When Ge5C3 [Cm] (+1% biaxial strain parallel to (001)) is calculated with optB88-vdW, the D(E) averaged from about 0.2 eV below to about 0.2 eV above EF is 0.101 states/eV per atom. When TaNbCSn [P-3m1] (cell parameters taken from VNbCSn) is calculated with r2SCAN, the D(E) averaged from about 0.2 eV below to about 0.2 eV above EF is 0.368 states/eV per atom. When CaCu2Al [R-3m] is calculated with rev-vdW-DF2, the D(E) averaged from about 0.2 eV below to about 0.2 eV above EF is 0.444 states/eV per atom and the average vF is 7.330 10⁵ m/s. We ran mBEEF on LiScCuAl [F-43m] and found that its D(E) averaged from about 0.2 eV below to about 0.2 eV above EF is 0.139 states/eV per atom. We ran r2SCAN+D4 on Zn2Si [Fm-3m] (+2% equibiaxial strain in (001), other strain components zero) and found that its D(E) averaged from about 0.2 eV below to about 0.2 eV above EF is 0.194 states/eV per atom, its average vF is 10.14 10⁵ m/s, its energy difference ΔE with respect to the unstrained lattice is 7.692 meV per atom and its average in-plane normal stress (+ tensile, − compressive) is 3.414 GPa. We ran PBEsol on TaSi2C3 [P3m1] (+2% uniaxial strain along [0001], other dimensions held) and found that its D(E) averaged from about 0.2 eV below to about 0.2 eV above EF is 0.425 states/eV per atom, its energy difference ΔE with respect to the unstrained lattice is 6.174 meV per atom and its uniaxial stress σ (positive in tension) is 8.323 GPa. We ran r2SCAN+rVV10 on ordered Cd0.5Hg0.5Se [R3m] and found that its D(E) averaged from about 0.2 eV below to about 0.2 eV above EF is 0.151 states/eV per atom and its average vF is 1.769 10⁵ m/s. We ran HSE06 on YAuZnIn [F-43m] and found that its D(E) averaged from about 0.2 eV below to about 0.2 eV above EF is 0.294 states/eV per atom and its average vF is 10.07 10⁵ m/s. We ran r2SCAN on ordered Ba0.5Sr0.5F [R-3m] (+3% biaxial strain parallel to (0001)) and found that its D(E) averaged from about 0.2 eV below to about 0.2 eV above EF is 0.225 states/eV per atom, its average vF is 2.774 10⁵ m/s, its energy difference ΔE with respect to the unstrained lattice is 10.62 meV per atom and its average in-plane normal stress (+ tensile, − compressive) is 1.919 GPa. When PdAuAgIn2 [P3m1] (cell parameters taken from NiAuAgIn2) is calculated with HISS, the D(E) averaged from about 0.2 eV below to about 0.2 eV above EF is 0.303 states/eV per atom. When NiAs-type NbS (+3% equibiaxial strain in (10-10), other strain components zero) is calculated with LAK, the D(E) averaged from about 0.2 eV below to about 0.2 eV above EF is 0.745 states/eV per atom, the average vF is 5.000 10⁵ m/s, the energy difference ΔE with respect to the unstrained lattice is 33.16 meV per atom and the average in-plane normal stress (+ tensile, − compressive) is 10.16 GPa. We ran PBEsol+SOC on MnFe2Si [Fm-3m] (-0.8% biaxial strain in the (110) plane) and found that its D(E) averaged from about 0.2 eV below to about 0.2 eV above EF is 0.993 states/eV per atom, its largest on-site spin moment is 2.403 μ_B and its magnitude of the largest atomic orbital magnetic moment is 0.014 μ_B. When Cu3Sn4 [C2/m] is calculated with HSE12, the D(E) averaged from about 0.2 eV below to about 0.2 eV above EF is 0.296 states/eV per atom. We ran HSEsol on Hf2Ti2O [P-3m1] and found that its D(E) averaged from about 0.2 eV below to about 0.2 eV above EF is 0.577 states/eV per atom. We ran optB88-vdW on NbRh [P4/mmm] (under +3.6% shear between [100] and [001]) and found that its D(E) averaged from about 0.2 eV below to about 0.2 eV above EF is 0.855 states/eV per atom, its average vF is 5.887 10⁵ m/s, its energy difference ΔE with respect to the unstrained lattice is 6.413 meV per atom and its shear stress is 3.634 GPa. When Ta4Nb3V [P4/mmm] is calculated with r2SCAN+rVV10, the D(E) averaged from about 0.2 eV below to about 0.2 eV above EF is 1.433 states/eV per atom. When perovskite SrGeO3 is calculated with rev-vdW-DF2, the D(E) averaged from about 0.2 eV below to about 0.2 eV above EF is 0.056 states/eV per atom. When BaAl2Ga2 [I4/mmm] is calculated with rev-vdW-DF2, the D(E) averaged from about 0.2 eV below to about 0.2 eV above EF is 0.256 states/eV per atom. We ran LAK on Ta2TiNb3 [R-3m] and found that its D(E) averaged from about 0.2 eV below to about 0.2 eV above EF is 1.046 states/eV per atom. We ran r2SCAN on TiTaAlC [P-3m1] and found that its D(E) averaged from about 0.2 eV below to about 0.2 eV above EF is 0.263 states/eV per atom and its structural energy difference relative to the P63mc form is 32.29 meV per atom. When CdAg5 [F-43m] is calculated with r2SCAN, the D(E) averaged from about 0.2 eV below to about 0.2 eV above EF is 0.335 states/eV per atom. We ran AM05 on Y2RuSi2 [P4/mbm] and found that its D(E) averaged from about 0.2 eV below to about 0.2 eV above EF is 0.572 states/eV per atom. We ran r2SCAN+rVV10 on LaCoSi [I4_1md] and found that its D(E) averaged from about 0.2 eV below to about 0.2 eV above EF is 0.747 states/eV per atom. We ran r2SCAN on Ca2Hg2SiGe [P-6m2] and found that its D(E) averaged from about 0.2 eV below to about 0.2 eV above EF is 0.215 states/eV per atom, its Voigt–Reuss–Hill shear modulus is 32.35 GPa, its Hill-averaged Young's modulus is 80.71 GPa, its elastic constant C11 is 130.9 GPa, its elastic constant C12 is 52.44 GPa and its elastic constant C13 is 25.80 GPa. When MgPt2Ga [P4/mmm] is calculated with BLYP, the D(E) averaged from about 0.2 eV below to about 0.2 eV above EF is 0.215 states/eV per atom and the average vF is 10.95 10⁵ m/s. When Sn4CO [P2/m] is calculated with MS0, the D(E) averaged from about 0.2 eV below to about 0.2 eV above EF is 0.291 states/eV per atom. We ran HSE06 on PtPdNi2Si2 [P4mm] (-1.6% uniaxial strain parallel to [001]) and found that its D(E) averaged from about 0.2 eV below to about 0.2 eV above EF is 0.098 states/eV per atom, its energy difference ΔE with respect to the unstrained lattice is 3.051 meV per atom and its uniaxial stress σ (positive in tension) is -4.680 GPa. We ran PBEsol on LaAuCu2 [R3m] and found that its D(E) averaged from about 0.2 eV below to about 0.2 eV above EF is 0.624 states/eV per atom, its average vF is 4.423 10⁵ m/s, its Voigt–Reuss–Hill shear modulus is 30.16 GPa, its Hill-averaged Young's modulus is 81.49 GPa, its elastic constant C11 is 148.2 GPa and its elastic constant C12 is 71.96 GPa. When Zr4HfRu [P4/mmm] is calculated with optB88-vdW, the D(E) averaged from about 0.2 eV below to about 0.2 eV above EF is 1.079 states/eV per atom. We ran PBEsol on NiPtCuAl [Pmmm] (on the lattice of AgPtCuAl) and found that its D(E) averaged from about 0.2 eV below to about 0.2 eV above EF is 0.294 states/eV per atom, its average vF is 4.054 10⁵ m/s and its largest on-site spin moment is 0.000 μ_B. When Ir5LiAl4 [P4/mmm] is calculated with LAK, the D(E) averaged from about 0.2 eV below to about 0.2 eV above EF is 0.239 states/eV per atom. We ran HSE12s on BaAgZnIn [R3m] and found that its D(E) averaged from about 0.2 eV below to about 0.2 eV above EF is 0.689 states/eV per atom and its average vF is 4.170 10⁵ m/s.